DFT results

Calculations on a neutral Ba-site vacancy (next to 3 Au) in AgAu5Ba8 in I-4 (28-atom cell) with r2SCAN yield a mean radial displacement of the defect's first coordination shell (positive outward) of 0.306 Å and a max. displacement of host atoms of 0.673 Å.
With r2SCAN+D3(BJ), we obtain for a neutral O-site vacancy in ClHOTh in R-3m (32-atom cell) a mean radial displacement of the defect's first coordination shell (positive outward) of -0.054 Å and a max. displacement of host atoms of 0.188 Å.
With r2SCAN, we obtain for a neutral Au-site vacancy (14-fold site) in Au4RhSc5 in P4/mmm (40-atom cell) (remark: doubtful: the result may have an error that comes from the set-up or the analysis) a mean radial displacement of the defect's first coordination shell (positive outward) of -0.044 Å.
Calculations on a neutral Mg-site vacancy in cubic magnesium silicide (48-atom cell) with r2SCAN yield a mean radial displacement of the defect's first coordination shell (positive outward) of 0.106 Å and a max. displacement of host atoms of 0.187 Å.
Calculations on a neutral Mg-on-Au antisite defect in Au2BaGaMg in I-4m2 (25-atom cell) with r2SCAN yield a mean radial displacement of the defect's first coordination shell (positive outward) of -0.007 Å and a max. displacement of host atoms of 0.134 Å.
Calculations on a neutral Y-on-Sb antisite defect in K2SbTe4Y in P2/m (32-atom cell) with r2SCAN yield a mean radial displacement of the defect's first coordination shell (positive outward) of 0.012 Å and a max. displacement of host atoms of 0.027 Å.
With r2SCAN, we obtain for a neutral Fe vacancy in LaFe4Al8 in I4/mmm (26-atom cell) a mean radial displacement of the defect's first coordination shell (positive outward) of 0.018 Å and a max. displacement of host atoms of 0.071 Å.
With r2SCAN, we obtain for a neutral Fe vacancy (site 2 of 4) in Fe15Si in Pm-3m (32-atom cell) a mean radial displacement of the defect's first coordination shell (positive outward) of -0.119 Å and a max. displacement of host atoms of 0.119 Å.
Calculations on a neutral Sn-on-Hf antisite defect in HfS2SnTe2 in P3m1 (24-atom cell) with r2SCAN+D3(BJ) yield a mean radial displacement of the defect's first coordination shell (positive outward) of -0.029 Å and a max. displacement of host atoms of 0.181 Å.
With r2SCAN, we obtain for a neutral B vacancy (next to 3 N) in B5N3P2 in Imm2 (70-atom cell) (remark: doubtful: the result may have an error that comes from the set-up or the analysis) a mean radial displacement of the defect's first coordination shell (positive outward) of 0.254 Å.
With r2SCAN, we obtain for a neutral Se vacancy (site 4 of 7) in Cd6HgSe7 in R3m (42-atom cell) a mean radial displacement of the defect's first coordination shell (positive outward) of -0.330 Å and a max. displacement of host atoms of 0.722 Å.
With r2SCAN, we obtain for a neutral Sr-site vacancy (site 2 of 3) in Ba2MgSr8 in P4/mmm (33-atom cell) a mean radial displacement of the defect's first coordination shell (positive outward) of -0.009 Å and a max. displacement of host atoms of 0.182 Å.
With r2SCAN, we obtain for a neutral La-on-Au antisite defect in AuLaOS in Cmme (32-atom cell) a mean radial displacement of the defect's first coordination shell (positive outward) of 0.125 Å and a max. displacement of host atoms of 1.409 Å.
Calculations on a neutral S-site vacancy (site 2 of 4) in Mg3Pb4S7 in R-3m (42-atom cell) with r2SCAN yield a mean radial displacement of the defect's first coordination shell (positive outward) of -0.106 Å and a max. displacement of host atoms of 0.112 Å.
With r2SCAN, we obtain for a neutral Sr-site vacancy (site 2 of 2) in O9ScSr3Ti2 in P-3m1 (30-atom cell) a mean radial displacement of the defect's first coordination shell (positive outward) of 0.047 Å and a max. displacement of host atoms of 0.131 Å.
Calculations on a neutral Mg-on-Sr antisite defect in BaMgO6SrTa in F-43m (40-atom cell) with r2SCAN yield a mean radial displacement of the defect's first coordination shell (positive outward) of 0.023 Å and a max. displacement of host atoms of 0.217 Å.
With r2SCAN, we obtain for a neutral Pt-site vacancy (4-fold site) in AuGe4Pt3Sr2 in P-4m2 (30-atom cell) a mean radial displacement of the defect's first coordination shell (positive outward) of 0.166 Å and a max. displacement of host atoms of 0.223 Å.
With r2SCAN, we obtain for a neutral Ca-site vacancy in CaH4KRb in I4mm (35-atom cell) a mean radial displacement of the defect's first coordination shell (positive outward) of -0.089 Å and a max. displacement of host atoms of 0.759 Å.
Calculations on a neutral Sb-site vacancy in Sb3SnTe4Y8 in R-3m (32-atom cell) with r2SCAN yield a mean radial displacement of the defect's first coordination shell (positive outward) of -0.030 Å and a max. displacement of host atoms of 0.069 Å.
With r2SCAN, we obtain for a neutral Pt-on-Si antisite defect (site 3 of 3) in Ir3PtSi4Y2 in P-4m2 (30-atom cell) a mean radial displacement of the defect's first coordination shell (positive outward) of 0.125 Å and a max. displacement of host atoms of 0.330 Å.
With r2SCAN, we obtain for a neutral Au-site vacancy in Au2Ga2In in P63/mmc (30-atom cell) a mean radial displacement of the defect's first coordination shell (positive outward) of -0.171 Å and a max. displacement of host atoms of 0.320 Å.
With r2SCAN+D3(BJ), we obtain for a neutral Te vacancy (next to 4 Te) in In2Te5 in C2/m (35-atom cell) a mean radial displacement of the defect's first coordination shell (positive outward) of -0.390 Å and a max. displacement of host atoms of 0.429 Å.
With r2SCAN, we obtain for a neutral As-site vacancy (site 2 of 3) in AlAs3Ga2 in Cc (48-atom cell) a mean radial displacement of the defect's first coordination shell (positive outward) of -0.190 Å and a max. displacement of host atoms of 0.562 Å.
Calculations on a neutral Sn-site vacancy (site 1 of 2) in ordered Cs1.5Rb0.5HgSn in Pm (32-atom cell) with PBEsol yield a mean radial displacement of the defect's first coordination shell (positive outward) of -0.387 Å and a max. displacement of host atoms of 0.408 Å.
With r2SCAN, we obtain for a neutral Ni-on-Mo antisite defect in Mo2NiRh in Pmmm (32-atom cell) a mean radial displacement of the defect's first coordination shell (positive outward) of -0.029 Å and a max. displacement of host atoms of 0.046 Å.
Calculations on a neutral Mn-site vacancy in GaMnNiRh in F-43m (32-atom cell) with r2SCAN yield a mean radial displacement of the defect's first coordination shell (positive outward) of -0.026 Å and a max. displacement of host atoms of 0.040 Å.
With r2SCAN, we obtain for a neutral Sc-on-Y antisite defect (site 2 of 2) in InN3ScY in C2 (48-atom cell) a mean radial displacement of the defect's first coordination shell (positive outward) of -0.076 Å and a max. displacement of host atoms of 0.080 Å.
Calculations on a neutral Se-site vacancy (next to 1 Ag, 2 Na and 3 Y) in AgNaSe4Y2 in P2/m (32-atom cell) with r2SCAN yield a mean radial displacement of the defect's first coordination shell (positive outward) of -0.312 Å and a max. displacement of host atoms of 2.211 Å.
With r2SCAN, we obtain for a neutral Mg-site vacancy in Cr3GaMg2S8 in R-3m (28-atom cell) (remark: not the ground state) a mean radial displacement of the defect's first coordination shell (positive outward) of 0.055 Å and a max. displacement of host atoms of 0.088 Å.
With HSE06, we obtain for a neutral S-on-Sn antisite defect in PtS7Sn3Te in R3m (24-atom cell) a mean radial displacement of the defect's first coordination shell (positive outward) of 0.011 Å and a max. displacement of host atoms of 0.461 Å.
Calculations on a neutral Pd-on-Zr antisite defect (12-fold site) in PdTe2Zr6 in P31m (27-atom cell) with r2SCAN yield a mean radial displacement of the defect's first coordination shell (positive outward) of -0.026 Å and a max. displacement of host atoms of 0.088 Å.
With HSE06, we obtain for a neutral F vacancy (4-fold site) in CaF2 in Pnma (24-atom cell) a mean radial displacement of the defect's first coordination shell (positive outward) of 0.003 Å and a max. displacement of host atoms of 0.044 Å.